Computed values

When Bi2Cu4AgNi5 (Cm) is calculated with DFT (r2SCAN), the DOS within ~0.4 eV of EF is 0.570 states/eV per atom.
We ran DFT (r2SCAN) on W2Ca3O7 (I4/mmm) and found that its DOS within ~0.4 eV of EF is 0.345 states/eV per atom.
When NiCo3Fe12 (Pm-3m) is calculated with AM05, the DOS within ~0.4 eV of EF is 0.785 states/eV per atom, the spin polarisation near the Fermi level is -24.72 % and the largest atomic spin magnetic moment is 2.613 μ_B.
When Ruddlesden–Popper Sr3V2O7 (I4/mmm) (at 1.5 GPa) is calculated with DFT (r2SCAN), the DOS within ~0.4 eV of EF is 0.329 states/eV per atom, the spin polarisation near the Fermi level is 91.51 % and the largest atomic spin magnetic moment is 1.005 μ_B.